First-principles data

Within harmonic transition-state theory on RPBE//rev-vdW-DF2, the reaction Ru(C6H6)(chd)* + O* → Ru(cyclo[CH2CHCHCHCHCH])(C6H6)* + OH* on Ru(0001) precovered with 7.5 O per nm² (1.59 nm² cell, chd: 1,3-cyclohexadiene) (remark: may be too fast, as any rise to the separated fragments isn't counted) is found to have a common logarithm of the rate constant of the forward reaction in s⁻¹ per site, at 200 °C and unit coverages of 4.5, a common logarithm of the rate constant of the forward reaction in s⁻¹ per site, at 300 °C and unit coverages of 6.1 and a common logarithm of the rate constant of the forward reaction in s⁻¹ per site, at 400 °C and unit coverages of 7.1.

Within harmonic transition-state theory on r²SCAN+rVV10//rev-vdW-DF2, the reaction cyclo[C(CH3)(SiH3)CHCHCHCH]* → (MeCp)* + SiH3* on Sc/Si-terminated ScSi(010) (axes c < a < b) (remark: the same calculation in rev-vdW-DF2 missed its lab check on barriers; the program warned about an electronic state; it probably has a faster way to split) is found to have a log10(k_f/s⁻¹) at 200 °C of 8.4, a log10(k_f/s⁻¹) at 300 °C of 9.3, a log10(k_f/s⁻¹) at 400 °C of 9.9, a base-10 logarithm of the per-site reverse rate constant in s⁻¹ at 300 °C and unit coverages of -2.4 and a log10 of the reactive sticking probability at 300 °C of 0.0.

the reaction MoOI2* → MoOI* + I* on Mo(321) was studied in harmonic transition-state theory on optB88-vdW//rev-vdW-DF2 (remark: the same calculation in rev-vdW-DF2 missed its lab check on barriers; a bond is so stretched that an adsorbate may be little more than its pieces), where its log10(k_f/s⁻¹) at 200 °C equals 11.6, its log10(k_f/s⁻¹) at 300 °C equals 11.7 and its log10(k_f/s⁻¹) at 400 °C equals 11.7.

Within harmonic transition-state theory on rev-vdW-DF2, the reaction cyclo[CH2CH2CH2CH2CH2CH2]* → cyclo[CH2CH2CH2CH2CH2CH]* + H* on Cu(111) (remark: this method missed its lab check on barriers) is found to have a log10(k_f/s⁻¹) at 200 °C of -1.6, a log10(k_f/s⁻¹) at 300 °C of 0.8, a log10(k_f/s⁻¹) at 400 °C of 2.5, a base-10 logarithm of the per-site reverse rate constant in s⁻¹ at 300 °C and unit coverages of 9.0 and a log10 of the reactive sticking probability at 300 °C of -10.0.

Within harmonic transition-state theory on optB88-vdW//rev-vdW-DF2, loss of one Cl atom from adsorbed AlClI₂ to the surface, forming AlI₂* and Cl*, on Al-terminated Al₃Ta(110) (remark: the same calculation in rev-vdW-DF2 missed its lab check on barriers; no saddle was found on the path) is found to have a log10(k_f/s⁻¹) at 200 °C of 9.2, a log10(k_f/s⁻¹) at 300 °C of 10.0, a log10(k_f/s⁻¹) at 400 °C of 10.6, a base-10 logarithm of the per-site reverse rate constant in s⁻¹ at 300 °C and unit coverages of 13.1 and a log10 of the reactive sticking probability at 300 °C of 0.0.

the reaction Mo((CH3)3CN)(NH3)* → Mo((CH3)3CNH)(NH2)* on Mo/N-terminated β-Mo2N(001) was studied in harmonic transition-state theory on optB88-vdW//rev-vdW-DF2 (remark: the same calculation in rev-vdW-DF2 missed its lab check on barriers), where its log10(k_f/s⁻¹) at 200 °C equals -0.2, its log10(k_f/s⁻¹) at 300 °C equals 2.0 and its log10(k_f/s⁻¹) at 400 °C equals 3.6.

Within harmonic transition-state theory on optB88-vdW//rev-vdW-DF2, the reaction CHCHCHCHC* → CHCHCH* + CHC* on Al/Ni-terminated NiAl(110) (remark: the same calculation in rev-vdW-DF2 missed its lab check on barriers) is found to have a log10(k_f/s⁻¹) at 200 °C of -0.6, a log10(k_f/s⁻¹) at 300 °C of 1.7, a log10(k_f/s⁻¹) at 400 °C of 3.4 and a base-10 logarithm of the per-site reverse rate constant in s⁻¹ at 300 °C and unit coverages of 6.2.

Within harmonic transition-state theory on r²SCAN+rVV10//rev-vdW-DF2, Al(C₂H₅)F₂* → Al(C₂H₅)F* + F* on Al/Ir-terminated IrAl(110) (remark: the same calculation in rev-vdW-DF2 missed its lab check on barriers) is found to have a log10(k_f/s⁻¹) at 200 °C of 4.9, a log10(k_f/s⁻¹) at 300 °C of 6.4, a log10(k_f/s⁻¹) at 400 °C of 7.4, a base-10 logarithm of the per-site reverse rate constant in s⁻¹ at 300 °C and unit coverages of 12.2 and a log10 of the reactive sticking probability at 300 °C of 0.0.

Within harmonic transition-state theory on rev-vdW-DF2, the hydrogenation of hfac* by N₂H₄* to hfacH* and NH₂NH* on Rh(211) (Hhfac: hexafluoroacetylacetone (enol), hfac: hexafluoroacetylacetonate) (remark: this method missed its lab check on barriers; a lower minimum lies just before the saddle) is found to have a common logarithm of the rate constant of the forward reaction in s⁻¹ per site, at 200 °C and unit coverages of 9.3, a common logarithm of the rate constant of the forward reaction in s⁻¹ per site, at 300 °C and unit coverages of 9.8 and a common logarithm of the rate constant of the forward reaction in s⁻¹ per site, at 400 °C and unit coverages of 10.2.

the reaction Ti(HI)N* → TiN* + HI* on N/Ti-terminated TiN(100) was studied in harmonic transition-state theory on RPBE//rev-vdW-DF2, where its log10(k_f/s⁻¹) at 200 °C equals 7.8, its log10(k_f/s⁻¹) at 300 °C equals 8.8, its log10(k_f/s⁻¹) at 400 °C equals 9.4 and its base-10 logarithm of the per-site reverse rate constant in s⁻¹ at 300 °C and unit coverages equals 13.0.

Within harmonic transition-state theory on optB88-vdW//rev-vdW-DF2, breakdown of CCCCC already adsorbed on Ni/Si-terminated NiSi(111) into CCCC* and adsorbed C (remark: the same calculation in rev-vdW-DF2 missed its lab check on barriers; the surface itself rearranges) is found to have a log10(k_f/s⁻¹) at 200 °C of -6.7, a log10(k_f/s⁻¹) at 300 °C of -3.1, a log10(k_f/s⁻¹) at 400 °C of -0.6 and a base-10 logarithm of the per-site reverse rate constant in s⁻¹ at 300 °C and unit coverages of -3.7.

the reaction Ir(CO)2* → Ir(CO)* + CO* on Ir(211) was studied in harmonic transition-state theory on rev-vdW-DF2 (remark: this method missed its lab check on barriers), where its log10(k_f/s⁻¹) at 200 °C equals 12.1, its log10(k_f/s⁻¹) at 300 °C equals 12.2, its log10(k_f/s⁻¹) at 400 °C equals 12.3 and its base-10 logarithm of the per-site reverse rate constant in s⁻¹ at 300 °C and unit coverages equals 8.9.

the reaction cyclo[CH2CH2CH2CHCHCH]* → chd* + H* on Si-terminated C49-TiSi2(021) (axes a < c < b) (chd: 1,3-cyclohexadiene) was studied in harmonic transition-state theory on r²SCAN+rVV10//rev-vdW-DF2 (remark: the same calculation in rev-vdW-DF2 missed its lab check on barriers; the surface itself rearranges), where its log10(k_f/s⁻¹) at 200 °C equals 2.2, its log10(k_f/s⁻¹) at 300 °C equals 4.3 and its log10(k_f/s⁻¹) at 400 °C equals 5.9.

the reaction Ru(dmbd)(CO)3* → Ru(CH3C(CH2)C(CH2)CH2)(CO)3* + H* on Ru/Si-terminated CsCl-type RuSi(110) (dmbd: 2,3-dimethylbutadiene) was studied in harmonic transition-state theory on rev-vdW-DF2 (remark: this method missed its lab check on barriers), where its log10(k_f/s⁻¹) at 200 °C equals 2.5, its log10(k_f/s⁻¹) at 300 °C equals 4.2, its log10(k_f/s⁻¹) at 400 °C equals 5.5, its base-10 logarithm of the per-site reverse rate constant in s⁻¹ at 300 °C and unit coverages equals -4.4 and its log10 of the reactive sticking probability at 300 °C equals -6.6.

the reaction SiICH2CHCH2* → CH2CHCH2* + SiI* on Si-terminated CoSi2(111) was studied in harmonic transition-state theory on RPBE//rev-vdW-DF2, where its log10(k_f/s⁻¹) at 200 °C equals 1.1, its log10(k_f/s⁻¹) at 300 °C equals 3.2, its log10(k_f/s⁻¹) at 400 °C equals 4.7 and its base-10 logarithm of the per-site reverse rate constant in s⁻¹ at 300 °C and unit coverages equals 1.2.

the reaction CpH* → (Cp)* + H* on Si-terminated hexagonal MoSi2(10-11) was studied in harmonic transition-state theory on r²SCAN+rVV10//rev-vdW-DF2 (remark: the same calculation in rev-vdW-DF2 missed its lab check on barriers), where its log10(k_f/s⁻¹) at 200 °C equals 4.1, its log10(k_f/s⁻¹) at 300 °C equals 5.6, its log10(k_f/s⁻¹) at 400 °C equals 6.8, its base-10 logarithm of the per-site reverse rate constant in s⁻¹ at 300 °C and unit coverages equals 6.1 and its log10 of the reactive sticking probability at 300 °C equals -0.1.

Within harmonic transition-state theory on optB88-vdW//rev-vdW-DF2, Ta(NH₂)Br* + H* → Ta(NH₂)* + HBr* on the N-terminated ε-TaN(101̄1) surface (remark: the same calculation in rev-vdW-DF2 missed its lab check on barriers; probably too high; no saddle, and the path may rise further) is found to have a common logarithm of the rate constant of the forward reaction in s⁻¹ per site, at 200 °C and unit coverages of -21.1, a common logarithm of the rate constant of the forward reaction in s⁻¹ per site, at 300 °C and unit coverages of -14.8, a common logarithm of the rate constant of the forward reaction in s⁻¹ per site, at 400 °C and unit coverages of -10.4 and a base-10 logarithm of the per-site reverse rate constant in s⁻¹ at 300 °C and unit coverages of 9.9.

Within harmonic transition-state theory on RPBE//rev-vdW-DF2, surface decomposition of WF₂* to WF* + F* on the Si termination of tetragonal-phase WSi₂(112) is found to have a log10(k_f/s⁻¹) at 200 °C of 11.8, a log10(k_f/s⁻¹) at 300 °C of 11.9, a log10(k_f/s⁻¹) at 400 °C of 11.9 and a base-10 logarithm of the per-site reverse rate constant in s⁻¹ at 300 °C and unit coverages of 0.0.

Within harmonic transition-state theory on rev-vdW-DF2, the reaction Al(CH3CH(CH2)CH3)(EtCp)* → Al(EtCp)* + CH3CH(CH2)CH3* on Al/Co-terminated CoAl(110) (remark: this method missed its lab check on barriers; the program warned about an electronic state) is found to have a log10(k_f/s⁻¹) at 200 °C of 3.0, a log10(k_f/s⁻¹) at 300 °C of 4.5 and a log10(k_f/s⁻¹) at 400 °C of 5.6.

Within harmonic transition-state theory on rev-vdW-DF2, the reaction Al(Me-amd)* → Al* + Me-amd* on Al-terminated θ-CuAl2(001) precovered with 8.2 N per nm² (1.46 nm² cell, Me-amd: N,N'-dimethylacetamidinate) (remark: this method missed its lab check on clean surfaces' barriers; the surface itself rearranges; the saddle has no imaginary mode on a rigid slab; the search may have missed a lower arrangement of the layer; may include a further rebuilding of the surface; the barrier may be too low, as DFT didn't follow the whole path; DFT didn't follow the whole path) is found to have a log10(k_f/s⁻¹) at 200 °C of -1.7, a log10(k_f/s⁻¹) at 300 °C of 0.4 and a log10(k_f/s⁻¹) at 400 °C of 1.9.

the elementary step Al(CH₃CH(CH₂)CH₃)2* + TiF₄* → Al(CH₃CH(CH₂)CH₃)2F* + TiF₃* on γ-TiAl(110) with Al termination was studied in harmonic transition-state theory on r²SCAN+rVV10//rev-vdW-DF2 (remark: the same calculation in rev-vdW-DF2 missed its lab check on barriers; no saddle was found on the path; the slab's lower magnetic state isn't used), where its common logarithm of the rate constant of the forward reaction in s⁻¹ per site, at 200 °C and unit coverages equals 7.7, its common logarithm of the rate constant of the forward reaction in s⁻¹ per site, at 300 °C and unit coverages equals 8.8 and its common logarithm of the rate constant of the forward reaction in s⁻¹ per site, at 400 °C and unit coverages equals 9.5.

the W(CH₃)Cl₅* + H* → WCl₅* + CH₄* step on the (110) surface of W was studied in harmonic transition-state theory on rev-vdW-DF2 (remark: this method missed its lab check on barriers; the path may rise further; the barrier may be far too high, as the path may not begin at the reactant's lowest pose; only an estimate, as no saddle converged), where its common logarithm of the rate constant of the forward reaction in s⁻¹ per site, at 200 °C and unit coverages equals 8.9, its common logarithm of the rate constant of the forward reaction in s⁻¹ per site, at 300 °C and unit coverages equals 9.7, its common logarithm of the rate constant of the forward reaction in s⁻¹ per site, at 400 °C and unit coverages equals 10.2 and its base-10 logarithm of the per-site reverse rate constant in s⁻¹ at 300 °C and unit coverages equals -14.0.

loss of one I atom from adsorbed Al(C₂H₅)₃I to the surface, forming Al(C₂H₅)₃* and I*, on Al-terminated Al₃Ti(110) was studied in harmonic transition-state theory on optB88-vdW//rev-vdW-DF2 (remark: the same calculation in rev-vdW-DF2 missed its lab check on barriers; only an estimate, as no saddle converged; a reactant or product has no intact minimum), where its log10(k_f/s⁻¹) at 200 °C equals 10.2, its log10(k_f/s⁻¹) at 300 °C equals 10.7 and its log10(k_f/s⁻¹) at 400 °C equals 11.1.

Within harmonic transition-state theory on r²SCAN+rVV10//rev-vdW-DF2, the reaction HMe-amd* → Me-amd* + H* on Al/Rh-terminated RhAl(110) (HMe-amd: N,N'-dimethylacetamidine, Me-amd: N,N'-dimethylacetamidinate) (remark: the same calculation in rev-vdW-DF2 missed its lab check on barriers) is found to have a log10(k_f/s⁻¹) at 200 °C of 11.1, a log10(k_f/s⁻¹) at 300 °C of 11.7, a log10(k_f/s⁻¹) at 400 °C of 12.1, a base-10 logarithm of the per-site reverse rate constant in s⁻¹ at 300 °C and unit coverages of 3.9 and a log10 of the reactive sticking probability at 300 °C of 0.0.